Within r2SCAN+rVV10, tantalum ditelluride (R-3m, rhombohedral) is found to have a net moment of 0.2 μB/atom.

Within r2SCAN0, cubic cadmium fluoride is found to have a net moment of 0.0 μB/atom.